{"formula": "SiH3SiH2SiH2 on Si-terminated tetragonal MoSi2(112) with 8.1 preadsorbed Cl atoms per nm²", "case": "supercell area of 1.24 nm²", "xc": "r2SCAN+rVV10//rev-vdW-DF2", "remark": "the same calculation in rev-vdW-DF2 missed its lab check on clean surfaces; the surface itself rearranges; the layer rearranges into a higher form than its reference, and a lower one may exist; the layer has a lower arrangement that the search missed; may include a further rebuilding of the surface", "energy of formation from SiH4(g) and H2(g) [eV]": 0.28, "adsorption energy relative to that on the clean surface (positive = destabilized) [eV]": 1.33}
{"formula": "H_i defect in amorphous In-Ga oxide, cation ratio In:Ga = 1:1", "case": "structure 3, 180 atoms per cell", "xc": "HSE06 (relaxed in HSE06) + transition-state theory with r2SCAN prefactors", "remark": "a learned potential made the glass; the activation energy is too high, to judge by measurements", "log10 D0 (cm²/s), q = +1, 100–400 °C": -0.7}